Simulation summary

Task: estimate the DFT-PBEsol result for ScCuB (Cmcm) (remark: without LO-TO splitting).
Answer: top zone-centre optical mode 820 1/cm

Task: estimate the DFT-r2SCAN result for KGaH (C2/m).
Answer: computed occupied-unoccupied gap 0.000 eV

Task: estimate the PET-OMat-S (machine-learned potential) result for BaCaZn (P4/nmm).
Answer: volume per atom 36.5 Å3/atom

Task: estimate the SevenNet-l3i5 (machine-learned potential) result for MnFeNi2(11-20) (R3m) (film 3.7 angstroms in thickness).
Answer: γ_surf 2.10 J m-2

Q: What does DFT (LDA) give for an isolated sheet of SnGeO3 (P21/c) (2 layers thick)?
A: The directional harmonic mean hole mass ⟨1/m_h*⟩⁻¹ is 1.058 mₑ.

Task: estimate the DFT-PBEsol result for manganese at the cobalt position (Mn(Co)) (site 7 of 7) in Fe5Co7 (P3m1) (14.3% Mn doping) (remark: doubtful).
Answer: electronic density of states near the Fermi level (within about 0.4 eV) 1.347 states/eV per atom, electron spin polarization in an energy window around E_F -5.43 %, net μ_spin per cell 8.171 Bohr magnetons and largest on-site spin moment 2.076 Bohr magnetons

Q: What does DFT-r2SCAN give for K2PdS2 (Cmc21)?
A: The electron band mass is 0.80 mₑ.

Task: estimate the DFT-PBEsol result for B substituting for Pt in PtS (P42/mmc) (1 in 16) (remark: doubtful: it includes the strain energy of another functional's geometry).
Answer: substitution energy E_sub 2.27 eV

Q: What does DFT-r2SCAN give for Zr4CN3(110) (P4/mmm) (film 11.5 angstroms in thickness)?
A: The γ_surf is 1.62 J m-2.

Task: estimate the DFT-HSE06 result for neutral magnesium on the rhodium site (Mg(Rh)) in Mg3Rh2NiIn3 (P-62m) (27-atom cell, chemical potentials of the pure elements) (remark: doubtful: it includes the strain energy of another functional's geometry).
Answer: defect formation energy 1.44 eV

Q: What does DFT-r2SCAN give for a neutral tungsten-site vacancy (V(W)) (site 2 of 3) in Ta2NbW5 (Pmm2) (periodic cell with 32 atoms)?
A: The average outward displacement of the defect's nearest neighbors is -0.007 Å and the largest displacement of a host atom is 0.185 Å.

Q: What does DFT-HSE06 give for PtPd4Bi(010) (C2/m) (film 8.5 angstroms in thickness)?
A: The WF is 4.78 eV.

Q: What does DFT-r2SCAN give for YBiO4(010) (C2/c) (film 11.0 angstroms in thickness)?
A: The ionisation energy is 7.34 eV.

Q: What does DFT-PBEsol give for ScPt2In(110) (Fm-3m) (film 4.6 angstroms in thickness) (remark: doubtful)?
A: The electronic density of states near the Fermi level (within about 0.2 eV) is 0.574 states/eV per atom.

Q: What does HISS give for Ga2V2O7(010) (C2/m) (film 8.5 angstroms in thickness)?
A: The largest on-site spin moment is 0.819 Bohr magnetons.

Task: estimate the DFT-HSE06 result for Rh4CoGa5 (P4/mmm).
Answer: net spin moment 0.13 Bohr magnetons per atom

Task: estimate the optPBE-vdW result for a neutral indium-site vacancy (V(In)) in AuCu2In (I-4m2) (36-atom cell, chemical potentials of the pure elements) (remark: doubtful: it includes the strain energy of another functional's geometry).
Answer: defect formation energy 0.36 eV

Q: What does MACE-MPA-0 (machine-learned potential) give for nickel at the iridium position (Ni(Ir)) (next to 2 In and 10 Ir) in Ir8In (I4/mmm) (on 1 of 24 sublattice sites)?
A: The substitution energy E_sub is -0.13 eV.

Task: estimate the r²SCAN+rVV10 result for the (11-20) surface of HfCu2 (P6/mmm) (8.4 Å film).
Answer: WF 4.36 eV

Q: What does DFT-PBEsol give for HfFe6Sn6(10-11) (P6/mmm) (film 8.1 angstroms in thickness) (remark: not the ground state)?
A: The avg. NN distance r_NN is 2.556 Å, the vertical distance between the film's topmost and bottommost nuclei is 7.061 Å and the minimum distance between any two atoms is 2.376 Å.

Measurements on Al (fcc, Fm-3m) find a work function of 4.28 eV ((110) face).
Task: estimate the optB86b-vdW result for the (110) surface of Al (aluminum) (I4/mmm) (film 4.0 angstroms in thickness).
Answer: WF 4.54 eV

Task: estimate the BEEF-vdW result for Sn2Si4CGe5 (R3).
Answer: electronic density of states near the Fermi level (within about 0.4 eV) 0.132 states/eV per atom

Q: What does DFT-HSE06 give for Cd4HgSeTe4(010) (Cm) (film 9.1 angstroms in thickness)?
A: The γ_surf is 0.21 J m-2.

Q: What does vdW-DF3-opt2 give for Ba3Sc2Bi4 (C2/m) (remark: doubtful: it includes the strain energy of another functional's geometry)?
A: The formation energy from the elements is -0.84 eV per atom.

Task: estimate the rMS-RPBEl result for a (110) film of CaP3 (about 11 Å thick).
Answer: WF 3.76 eV

Q: What does DFT-PBEsol give for LaSc2NO2(11-20) (P-3m1) (film 9.7 angstroms in thickness)?
A: The electronic density of states near the Fermi level (within about 0.2 eV) is 0.373 states/eV per atom.

Q: What does DFT-r2SCAN give for Rb4SSe(11-20) (R-3m) (film 8.3 angstroms in thickness)?
A: The ionisation energy is 3.46 eV.

Task: estimate the DFT-r2SCAN result for a neutral Pd vacancy in Pd6AuIn8 (R-3) (30-atom cell, from the pure elements).
Answer: defect formation energy 1.38 eV

Task: estimate the MACE-MPA-0 (machine-learned potential) result for the (001) surface of YNiAu (P21/c) (13.7 Å film).
Answer: γ_surf 1.22 J m-2

Task: estimate the DFT-r2SCAN result for Sc7TaPt2Pd4Zn2 (Cm) (pair arrangement: intermediate).
Answer: closest separation of the Ta atom pair 4.597 Å

Task: estimate the DFT-r2SCAN result for a neutral scandium-site vacancy (V(Sc)) (site 2 of 3) in ScAlN2 (P2/m) (32-atom cell, chemical potentials of the pure elements).
Answer: defect formation energy 9.69 eV

Q: What does MACE-MPA-0 (machine-learned potential) give for bismuth at the tin position (Bi(Sn)) in SnSi5C6 (Pmm2) (on 1 of 6 sublattice sites)?
A: The substitution energy E_sub is 2.08 eV.